[DFT (r2SCAN)] InGaZnO4 in the amorphous state, 13 non-hydroxyl O atoms (those within 4 Å of the defect) at interstitial H (charge -1; as a hydroxyl; nearest metals Zn at 2.5 Å, Ga at 2.6 Å, Ga at 2.6 Å, Zn at 2.7 Å and In at 3.0 Å) (remark: not checked against measurements; a learned potential made the glass; it may ionize in a larger cell; metals trap two of the electrons, and in HSE06 such forms are almost never as stable as charge +1; includes a lasting rearrangement of the glass; without the cell's charged background, about 0.2 eV higher per unit of positive charge): mean initial-state O 1s binding-energy shift (relative to the same atoms without the defect) = 0.05 eV
[DFT (r2SCAN)] the Si adatom on Ni/Si-terminated fluorite NiSi2(331), ideal cut, lowest-energy termination (remark: not checked against measurements; which defect holds an off-stoichiometry is unsure; this ideal face wouldn't be stable in equilibrium): effective formation energy (against the bulk, stoichiometric crystal at 300 °C) = -0.04 eV
[HSE06 on r²SCAN geometries] amorphous Ga2O3, Ga atom (bonded to 4 O; 3.85 Å from the defect) at an O vacancy (charge +2; the missing O was bonded to 3 Ga; nearest metals Ga at 1.9 Å, Ga at 2.1 Å, Ga at 2.3 Å, Ga at 3.0 Å and Ga at 3.1 Å) (remark: such values missed their lab check; a learned potential made the glass; includes a lasting rearrangement of the glass): quadrupole coupling C_Q of ⁷¹Ga = 22.6 MHz
[DFT (r2SCAN)] carborundum (space group F-43m), Si_C at the (111) CTB, ortho-twin, in the 0 charge state: distance from Si to its nearest atom (on the site nearest the fault plane) = 2.146 Å, distance from Si to its nearest atom (far from the fault) = 2.147 Å, relaxation volume (far from the fault) = 15.8 Å³
[DFT (PBEsol)] Yb-substituted polar orthorhombic ZrO2 with Yb on 18.8% of cation sites and 4.69% of the O sites vacant to compensate it, zero stress, one Zr26Yb6O61 special quasirandom structure (SQS) (remark: not checked against measurements; the polar phase is strongly distorted): Hill bulk modulus = 190 GPa, Hill shear modulus = 80 GPa
[r²SCAN ΔSCF on r²SCAN+rVV10 geometries] clean (100) surface of silicon with p(2×2) ordering of buckled dimers, C atom (in C6H15O3Si; bonded to 2 H, O and C; one of 2 alike) of reacted Si(OEt)4 (split into C6H15O3Si (on Si) and C2H5O (on Si)), θ = 0.85 nm⁻² (remark: not checked against measurements; other products may be lower): initial-state part of the C 1s shift (relative to C bonded to 2 H, O and C in gaseous Si(OEt)4) = 1.89 eV
[rev-vdW-DF2//r²SCAN+rVV10] clean GaAs(001)-β2(2×4), reaction AsH3(g) → AsH2* + H* (dissociative adsorption) at the two atoms of one dimer (bare As and bare As), the dimer is a top one, 2.55 nm² cell (remark: not checked against measurements): reaction energy (from the separated reactants to the product) = 1.08 eV
[r²SCAN + Boltzmann transport] fcc Cu(110) with one adsorbed F atom per cell, 108 Å² surface cell (remark: this method missed its lab check): diffuseness 1 - p of electron scattering (share of drift momentum lost, 0 if specular) = 0.191, added resistivity times thickness per surface of a thick film (averaged over current directions) = 2.51 μΩ cm nm, added resistivity times thickness per surface of a thick film (current along [1-10]) = 1.75 μΩ cm nm, added resistivity times thickness per surface of a thick film (current along [001]) = 3.27 μΩ cm nm, diffuse-scattering cross-section per defect = 8.8 Å², rise in resistivity times thickness over the clean surface's, scaled to one defect per nm² = 1.16 μΩ cm nm
[DFT (r2SCAN)] moly disilicide (space group I4/mmm), Cu diffusing by the vacancy mechanism, substituting for Si, as a complex with a vacant Si site: Bader charge of Cu (at the transition state) = -0.19 e, magnetic moment of Cu (at the transition state) = 0.0 μB, relaxation volume (at the transition state) = 1.2 Å³, shortest Cu-Si distance (at the transition state) = 2.38 Å, shortest Cu-Mo distance (at the transition state) = 2.67 Å
[PBE0-D3(BJ)] gas-phase reaction ZnH(NMe2) → ZnH + NMe2 (remark: not checked against measurements): bond dissociation enthalpy at 298 K = 274.8 kJ/mol, reaction entropy at 298 K and 1 bar = 160 J/(mol K)
[RPBE//r²SCAN+rVV10] clean (110) facet of W, reaction Mo(MeCp)(CO)2(NO) → Mo(MeCp)(CO)(NO)* + CO* (Mo(MeCp)(CO)2(NO) = dicarbonyl(methylcyclopentadienyl)(nitrosyl)molybdenum), lateral cell area: 1.13 nm² (remark: r2SCAN+rVV10 missed its lab check on barriers): transition-state energy (relative to the separated reactants) = -3.15 eV
[optB88-vdW//r²SCAN+rVV10] bare TiN(100), reaction Ru(tmm)(CO)3 → Ru(tmm)(CO)2* + CO* (Ru(tmm)(CO)3 = tricarbonyl(trimethylenemethane)ruthenium) at a full inhibitor layer of ethanethiol (bound by EtSH → C2H5S* + ½ H2; 5.0 per nm²), 1.78 nm² cell (remark: not checked against measurements; a higher saddle may lie on the way; from a constrained structure, not a true saddle; its electronic state is in doubt): activation barrier (from the adsorbed state) = 1.85 eV
[r²SCAN ΔSCF on r²SCAN+rVV10 geometries] OH-terminated α-cristobalite SiO2(101) bearing 4.9 single Si–OH groups per square nanometer, Mo atom (in Cl3MoO; bonded to O and 3 Cl, and to O of the surface) of the adsorbed product of the step O-H* + MoOCl4 → O-MoOCl3* + HCl, θ = 0.61 nm⁻² (remark: its lab check passed, but had no case like this; its calibration, in a metal, may not carry over; the product may have lower forms; less sure, as electrons probably drifted into a level that the hole pulls down; functionals disagree widely; less sure for a transition metal in a compound): core-level Mo 3d5/2 binding energy (from the vacuum level of the adsorbate-free surface, calibrated to one measured line) = 239.58 eV
[CCSD(T)//PBE0-D3(BJ)] gas-phase reaction Ti(N(CH3)2)2Cl2 → TiH(N(CH3)2)Cl2 + CH3NCH2 (remark: the same calculation in ωB97M-V missed its lab check on main-group barriers; the saddle lies below the separated products): activation enthalpy at 298 K (one step) = 202.5 kJ/mol
[PBEsol on r²SCAN+rVV10 geometries] a free-standing (110) film of 6 cation layers cut from tetragonal (P42/nmc) Hf0.5Zr0.5O2, indexed on a 3.6 × 3.6 × 5.2 Å cell, Hf and Zr in alternate planes, with 2 H2O taken up on each face per 26 Å² cell (remark: not checked against measurements): energy of the crystal that it was cut from relative to the bulk monoclinic (P21/c) phase = 106.6 meV per cation
[transition-state theory on HSE06-D3(BJ)//r²SCAN+rVV10] hydrogen-covered Si(001)-(2×1) surface, apart from the reaction site, with one antimony atom in the nearest equivalent top-layer site that has no bond to the reaction site, reaction SiH2Cl2(g) → SiH2Cl* + Cl* (dissociative adsorption) at the two atoms of one dimer (bare Si and bare Si), Sb with no H attached, in-plane cell area 2.36 nm2 (remark: r2SCAN+rVV10 missed its lab check on barriers): log10 of the rate of crossing the barrier in s⁻¹ (from the gas at 1 Torr, per free site, 600 °C) = 3.9, log10 of the rate of crossing the barrier in s⁻¹ (from the gas at 1 Torr, per free site, 800 °C) = 3.5, log10 of the rate of crossing the barrier in s⁻¹ (from the gas at 1 Torr, per free site, 1000 °C) = 3.2
[r²SCAN+rVV10] zinc-blende indium(III) arsenide (space group F-43m), Bi substituting for In (Bi_{In}) (remark: a lower state may be missing): unpaired electrons (charge +2) = 0.0, unpaired electrons (charge +1) = 1, local moment on the Bi atom (charge +1, in its PAW sphere) = 0.00 μB
[r²SCAN+rVV10] slab model of the orthorhombic Pca21 HfO2 (111) surface (free-standing, 5 cation layers), polar axis: c, surface substitution: one O by 2 F, substitutions per face: 2, cell area: 45 Å² (remark: not checked against measurements; it may have no barrier to the lower form; only metastable; the k-mesh can miss a band edge): electron affinity (from the bulk band edge, polarization's positive face) = 3.26 eV, electron affinity (from the bulk band edge, polarization's negative face) = 4.92 eV
[r²SCAN-D4//ωB97X-D3(BJ)] gaseous SnBrI3, name: bromotriiodotin (remark: not checked against measurements): vertical ionization energy = 9.12 eV, adiabatic ionization energy = 9.13 eV, adiabatic electron affinity = 2.93 eV
[ωB97M-V//ωB97X-D3(BJ)] gas-phase release of a singly charged nitrogen cation from ClCN⁺ to form CCl, parent molecule: cyanogen chloride (remark: not checked against measurements): dissociation energy at 0 K = 10.34 eV
[HISS] regular Si-O bond near the interface of SiO2 on Si0.75Ge0.25(001) strained to Si, 0.6 Å into the Si0.75Ge0.25 from interface 1, total charge 0, reaction: Si-O + H2O → Si-OH + H-O (remark: one path at one site in one model; not checked against measurements): energy of the initial state relative to the neutral site alone and H2O in the gas = 0.13 eV, energy of the transition state relative to the neutral site alone and H2O in the gas = 1.84 eV
[transition-state theory on rev-vdW-DF2//r²SCAN+rVV10] β-Si3N4(0001) with 6.0 × 10¹⁴ OH/cm² and 6.0 × 10¹⁴ NH/cm², etch step (*N)2(*NH)SiF + HF(g) + H2O(g) → (*N)2SiF2···*NH2 + H2O(g) (HF adding across the Si-N back bond (to *NH), with H2O as the proton's relay), periodic slab with a lateral area of 1.50 nm² (remark: r2SCAN+rVV10 missed its lab check on barriers; a higher saddle may lie on the way; a lower path may exist; the surface is metastable, as it has a lower form): log10 of the rate constant of crossing the barrier in s⁻¹ (from the adsorbed state, 25 °C) = -16.6, log10 of the rate constant of crossing the barrier in s⁻¹ (from the adsorbed state, 250 °C) = -4.9, log10 of the rate constant of crossing the barrier in s⁻¹ (from the adsorbed state, 600 °C) = 1.2
[LDA on r²SCAN+rVV10 geometries] unsupported 6-cation-layer slab model of the rutile (P42/mnm) SnO2 (101) surface, 1 HF adsorbed on each surface per 27 Å² cell (remark: not checked against measurements; sensitive to the arrangement of H): magnitude of the difference between its faces' vacuum levels = 0.00 eV
[DFT (LDA)] Mg/Zr co-substituted AlN in the layered hexagonal phase, kept flat, with cation-site fractions of 16.7% and 16.7%, respectively, zero stress, one Al32Mg8Zr8N48 special quasirandom structure (SQS) (remark: not checked against measurements): energy relative to the wurtzite phase = 62.5 meV per formula unit
[RPBE//rev-vdW-DF2] BH2* → BH* + H* on Rh(211): activation barrier from the adsorbed reactant = 0.01 eV
[LAK + Landauer transport] interstitial B at the Σ5 (210)[001] symmetric tilt grain boundary in CsCl-type NiAl, 5.45 solute atoms per nm² (remark: the same calculation in r2SCAN missed its lab check on pure metals' clean boundaries; the solute changed the boundary's structure; may not be converged): specific resistance added to the clean boundary's = 0.205 fΩ m², specific resistance = 1.06 fΩ m², mean electron reflection probability = 51.7 %, Landauer conductance per area = 0.4898 ×10¹⁵ S/m²
[r²SCAN+rVV10] bare α-Al2O3 (0001) substrate, C atom (bonded to 3 H and N; one of 4 alike) of intact adsorbed SiMe2(NMe2)2, θ = 0.73 nm⁻² (remark: at best metastable, as a reacted form is lower): bond length C-H = 1.09 Å, bond length C-N = 1.49 Å, height above the adsorbate-free surface's top heavy atom = 2.6 Å
[RPBE//r²SCAN+rVV10] bare Mo(110), full inhibitor layer of pinacolborane (bound by HBpin → BC6H12O2* + ½ H2), 1.54 nm² cell, 2.6 molecules per nm² (remark: r2SCAN+rVV10 missed its lab check on layers' densities and losses; this form may be reached only by further steps): mean reaction energy per molecule = 0.21 eV, reaction energy of putting back the most weakly held molecule = 0.54 eV
[PBE0-D3(BJ)] gas-phase reaction GeCpCl3 → GeCpCl2 + Cl: bond dissociation enthalpy at 298 K = 375.4 kJ/mol, reaction entropy at 298 K and 1 bar = 149 J/(mol K)
[r²SCAN+rVV10] clean (111) facet of Pt, reaction MoCl5 → MoCl4* + Cl* at a full inhibitor layer of (dimethylamino)trimethylsilane (bound by SiMe3(NMe2) → SiC5H14N* + ½ H2; 1.8 per nm²), less one molecule per cell,, lateral cell area: 1.67 nm² (remark: an unconfirmed saddle): Bader charge of the reacting Mo atom at the transition state = 1.68 e, Bader charge of the reacting Cl atom at the transition state = -0.44 e
[DFT (r2SCAN)] amorphous InGaZnO_x (In/Ga/Zn molar ratio 10/1/1), In atom (bonded to 5 O; to 4 O without the defect; 3.53 Å from the defect) at interstitial H (charge -1; as H on metal; nearest metals In at 1.8 Å, In at 1.8 Å, In at 3.2 Å, In at 3.3 Å and In at 3.5 Å) (remark: not checked against measurements; a learned potential made the glass; usually not the lowest form at this charge; includes a lasting rearrangement of the glass; without the cell's charged background, about 0.2 eV higher per unit of positive charge; with the core hole its sign may differ): initial-state In 1s binding-energy shift (relative to its element's mean in the defect-free film) = -0.07 eV, initial-state In 1s binding-energy shift (relative to the same atom without the defect) = -0.70 eV
[r²SCAN-D4/SMD//B3LYP-D4] the aqueous reaction NH3 + Si(OH)3(OSiF3) → SiF3(NH2) + Si(OH)4, undissociated molecules at 1 mol/L in pure water, no explicit solvent (remark: checked against only a few measurements): Gibbs energy of reaction at 25 °C = 33.7 kJ/mol